crystal  symmetry  case  theory  remark  calculated E_gap [eV]  expt.
BiIn₂IrO₈  No. 65  -  TPSS  -  0.00  -
vacancy-ordered double perovskite Br₆Rb₂Se  -  -  TASK  -  2.64  -
AgCu₂I₄  No. 111  -  r²SCAN  -  0.00  -
O₄TiV  No. 31  -  HSE  doubtful  2.10  -
C₂CrMo₃N₂  No. 156  -  HISS+SOC  -  0.00  -
GaMn₂Zn  No. 139  -  HISS  -  0.00  -
AsTeU  No. 129  ε_biax = +4.5% in the (001) plane  AM05  -  0.00  unstrained AsTeU (UGeTe type, I4/mmm): band gap 0 eV (metallic, no gap)
CaFeSi2O6  C2/c  no spin  GGA-PBEsol  -  0.80  -
PTi  No. 225  -  mTASK  -  0.00  -
cubic perovskite BaFeO₃  -  +2.4% axial strain along [111] at fixed cross-section  r²SCAN  -  0.00  -
RhTa₃  No. 63  -  LDA  -  0.00  RhTa3 (A15, Pm-3n): band gap 0 eV (a metal, no gap)
CdAl2Te4  P-42m  on the lattice of ZnAl2Te4  r²SCAN  -  1.89  -